Calculated properties

gas-phase reaction Si(CH3)3(OC(CF3)(CHC(CF3)(O))) → Si(CH2)(CH3)(OC(CF3)(CHC(CF3)(O))) + CH4
functional: ωB97M-V//PBE0-D3(BJ)
remark: this method missed its lab check on main-group barriers
ΔH‡ at 298 K for one step: 347.1 kJ mol⁻¹

MoOCl4 + HCOOH → MoO(HCOO)Cl3 + HCl (gas-phase protonolysis)
functional: ωB97M-V//ωB97X-D3(BJ)
remark: this method missed its lab check on activation energies; the saddle lies below the separated products
activation enthalpy at 298 K relative to the separated reactants on the singlet surface: -10.6 kJ mol⁻¹

the gas-phase reaction SiH3(OSiH3) → SiH2 + SiH3(OH)
functional: ωB97M-V//PBE0-D3(BJ)
remark: not checked against measurements
enthalpy of activation, ΔH‡, at T = 298 K for one step: 335.1 kJ mol⁻¹
activation Gibbs energy ΔG‡ at 298 K and 1 bar for a single step: 334 kJ mol⁻¹
activation Gibbs energy ΔG‡ at 500 K and 1 bar for a single step: 331 kJ mol⁻¹
activation Gibbs energy ΔG‡ at 700 K and 1 bar for a single step: 328 kJ mol⁻¹

gas-phase reaction In(NEtMe)3 + H2S → In(NEtMe)2(SH) + HNEtMe
functional: CCSD(T)//ωB97M-V
remark: not checked against measurements; the reactants first form a complex; the barrier from the reactants' complex may be much higher
enthalpy of activation at 298 K (one step, relative to separated reactants): -32.3 kJ mol⁻¹